First-principles data

PBEsol predicts that the (001) facet of B20 manganese silicide (film thickness 8.9 Å) has a mean nearest-neighbour (NN) spacing of 2.311 Å, a height difference between the highest and lowest nuclei in the film of 7.538 Å and a shortest interatomic distance d$_{min}$ of 2.273 Å.
r²SCAN gives the (010) facet of GeZrO$_{4}$ (space group Cmmm) (film thickness 6.7 Å) a mean nearest-neighbour (NN) spacing of 1.904 Å, a height difference between the highest and lowest nuclei in the film of 6.097 Å and a shortest interatomic distance d$_{min}$ of 1.828 Å.
PBEsol predicts that the (10$\bar{1}$0) facet of ScAlN$_{2}$ (space group R$\bar{3}$m) (film thickness 5.3 Å) has a mean nearest-neighbour (NN) spacing of 1.901 Å, a height difference between the highest and lowest nuclei in the film of 5.823 Å and a shortest interatomic distance d$_{min}$ of 1.785 Å.
PBEsol gives the (10$\bar{1}$0) facet of L1₁-ordered PtCu (film thickness 3.9 Å) a mean nearest-neighbour (NN) spacing of 2.531 Å, a height difference between the highest and lowest nuclei in the film of 2.348 Å and a shortest interatomic distance d$_{min}$ of 2.502 Å.
PBEsol predicts that the (11$\bar{2}$0) facet of ZrMoN$_{2}$ (space group P$\bar{6}$m2) (film thickness 4.4 Å) has a mean nearest-neighbour (NN) spacing of 2.085 Å, a height difference between the highest and lowest nuclei in the film of 3.007 Å and a shortest interatomic distance d$_{min}$ of 2.006 Å.
PBE predicts that the (010) surface of ZrTiGe2 (space group Amm2) (3.9 Å film) has a mean nearest-neighbour (NN) spacing of 2.688 Å, a height difference between the highest and lowest nuclei in the film of 2.259 Å and a shortest interatomic distance d$_{min}$ of 2.647 Å.
PBE+D3(BJ) predicts that a 2D sheet of 3R-MoSSe (space group R3m) (3-layer) has a mean nearest-neighbour (NN) spacing of 2.446 Å, a thickness t measured between outermost atomic centres of 15.67 Å and a mean spacing of neighbouring layers of 6.212 Å.
PBE predicts that the (100) facet of D022-TiGa$_{3}$ (space group I4/mmm) (film thickness 9.5 Å) has a mean nearest-neighbour (NN) spacing of 2.705 Å, a height difference between the highest and lowest nuclei in the film of 7.855 Å and a shortest interatomic distance d$_{min}$ of 2.653 Å.
PBE gives the (100) surface of IrO2 (space group P42/mnm) (6.8 Å film) a mean nearest-neighbour (NN) spacing of 1.963 Å, a height difference between the highest and lowest nuclei in the film of 6.554 Å and a shortest interatomic distance d$_{min}$ of 1.959 Å.
PBEsol predicts that the (110) facet of LiAgTe (space group F$\bar{4}$3m) (film thickness 4.6 Å) has a mean nearest-neighbour (NN) spacing of 2.725 Å, a height difference between the highest and lowest nuclei in the film of 2.711 Å and a shortest interatomic distance d$_{min}$ of 2.723 Å.
PBE predicts that the (100) facet of LiSc$_{2}$Ga$_{2}$ (space group P4/mbm) (film thickness 13.7 Å) has a mean nearest-neighbour (NN) spacing of 2.724 Å, a height difference between the highest and lowest nuclei in the film of 12.41 Å and a shortest interatomic distance d$_{min}$ of 2.657 Å.
PBEsol predicts that the (100) facet of Si$_{2}$CN$_{4}$ (space group Aea2) (film thickness 13.8 Å) has a mean nearest-neighbour (NN) spacing of 1.486 Å, a height difference between the highest and lowest nuclei in the film of 12.25 Å and a shortest interatomic distance d$_{min}$ of 1.199 Å.
PBEsol gives the (110) facet of CsCl-type IrAl (film thickness 10.6 Å) a mean nearest-neighbour (NN) spacing of 2.539 Å, a height difference between the highest and lowest nuclei in the film of 8.713 Å and a shortest interatomic distance d$_{min}$ of 2.486 Å.
PBE predicts that a (001) surface slab of Ni$_{3}$In$_{2}$Sb$_{2}$ (approximately 10 Å thick, indexed in the ordered unit cell, with Cu on the outermost Ni sites) has a mean nearest-neighbour (NN) spacing of 2.611 Å, a thickness t measured between outermost atomic centres of 8.501 Å and a nearest-neighbour separation between a substitutional atom and the host film of 2.532 Å.
PBEsol gives the (010) facet of NbVO$_{5}$ (space group Cm) (film thickness 9.2 Å) a mean nearest-neighbour (NN) spacing of 1.739 Å, a height difference between the highest and lowest nuclei in the film of 8.453 Å and a shortest interatomic distance d$_{min}$ of 1.589 Å.
PBE+D3(BJ) predicts that a 2D sheet of Mg$_{2}$SnBr$_{6}$ (space group C2/m) (1-layer) has a mean nearest-neighbour (NN) spacing of 2.717 Å, a thickness t measured between outermost atomic centres of 3.333 Å, a unit cell dimension a of 3.925 Å and a b-axis lattice constant of 21.09 Å.
PBE+D3(BJ) predicts that a 2D sheet of CuSnO$_{2}$ (space group P4mm) (1-layer) has a mean nearest-neighbour (NN) spacing of 2.019 Å, a thickness t measured between outermost atomic centres of 1.550 Å and a unit cell dimension a of 3.817 Å.
r²SCAN+D3(BJ) predicts that a 2D sheet of indium(II) telluride (space group P6$_{3}$/mmc) (2-layer) has a mean nearest-neighbour (NN) spacing of 2.815 Å, a thickness t measured between outermost atomic centres of 14.52 Å and a mean spacing of neighbouring layers of 8.977 Å.
PBE predicts that the (10$\bar{1}$0) facet of vanadium mononitride (space group P6$_{3}$/mmc) (film thickness 4.8 Å) has a mean nearest-neighbour (NN) spacing of 1.983 Å, a height difference between the highest and lowest nuclei in the film of 3.631 Å and a shortest interatomic distance d$_{min}$ of 1.970 Å.
PBE+D3(BJ) predicts that a 2D sheet of TaSSe (space group P6$_{3}$mc) (2-layer) has a mean nearest-neighbour (NN) spacing of 2.512 Å, a thickness t measured between outermost atomic centres of 9.453 Å and a mean spacing of neighbouring layers of 6.205 Å.
PBE gives the (110) facet of CsKSnCl$_{6}$ (space group F$\bar{4}$3m) (film thickness 3.7 Å) a mean nearest-neighbour (NN) spacing of 2.674 Å, a height difference between the highest and lowest nuclei in the film of 3.473 Å and a shortest interatomic distance d$_{min}$ of 2.469 Å.
r²SCAN gives the (100) facet of Pt$_{2}$GeSi (space group Pmma) (film thickness 7.4 Å) a mean nearest-neighbour (NN) spacing of 2.448 Å, a height difference between the highest and lowest nuclei in the film of 5.208 Å and a shortest interatomic distance d$_{min}$ of 2.447 Å.
PBE gives the (001) facet of lanthanum lutetium oxide (space group Pnma) (film thickness 8.7 Å) a mean nearest-neighbour (NN) spacing of 2.206 Å, a height difference between the highest and lowest nuclei in the film of 7.462 Å and a shortest interatomic distance d$_{min}$ of 2.098 Å.
PBEsol gives the (110) surface of AuIn (space group P4/mmm) (10.4 Å film) a mean nearest-neighbour (NN) spacing of 2.922 Å, a height difference between the highest and lowest nuclei in the film of 7.862 Å and a shortest interatomic distance d$_{min}$ of 2.922 Å.
PBEsol predicts that the (100) surface of Cu2NCl (space group C2) (9.5 Å film) has a mean nearest-neighbour (NN) spacing of 1.882 Å, a height difference between the highest and lowest nuclei in the film of 8.870 Å and a shortest interatomic distance d$_{min}$ of 1.748 Å.
PBEsol predicts that the (11$\bar{2}$0) facet of RbGdS$_{2}$ (space group R$\bar{3}$m) (film thickness 4.1 Å) has a mean nearest-neighbour (NN) spacing of 2.769 Å, a height difference between the highest and lowest nuclei in the film of 2.503 Å and a shortest interatomic distance d$_{min}$ of 2.588 Å.
PBEsol predicts that the (100) facet of theta-aluminium oxide (film thickness 17.2 Å) has a mean nearest-neighbour (NN) spacing of 1.798 Å, a height difference between the highest and lowest nuclei in the film of 15.42 Å and a shortest interatomic distance d$_{min}$ of 1.759 Å.
PBE predicts that the (0001) facet of hcp copper (film thickness 10.6 Å) has a mean nearest-neighbour (NN) spacing of 2.563 Å, a height difference between the highest and lowest nuclei in the film of 8.412 Å and a shortest interatomic distance d$_{min}$ of 2.563 Å.
PBEsol predicts that the (100) surface of Ga2Ta3 (space group P4/mbm) (10.2 Å film) has a mean nearest-neighbour (NN) spacing of 2.584 Å, a height difference between the highest and lowest nuclei in the film of 9.056 Å and a shortest interatomic distance d$_{min}$ of 2.469 Å.
LDA predicts that the (10-10) surface of Mn3Pt (space group P63/mmc) (8.9 Å film) (remark: doubtful) has a mean nearest-neighbour (NN) spacing of 2.330 Å, a height difference between the highest and lowest nuclei in the film of 7.219 Å and a shortest interatomic distance d$_{min}$ of 2.237 Å.
r²SCAN+D3(BJ) gives a sheet of 3R-MoS2 (space group R3m) (3 layers) a mean nearest-neighbour (NN) spacing of 2.401 Å, a thickness t measured between outermost atomic centres of 15.44 Å and a mean spacing of neighbouring layers of 6.163 Å.
PBEsol gives the (001) facet of platinum(IV) sulfide (space group Pnnm) (film thickness 7.4 Å) a mean nearest-neighbour (NN) spacing of 2.142 Å, a height difference between the highest and lowest nuclei in the film of 5.900 Å and a shortest interatomic distance d$_{min}$ of 2.111 Å.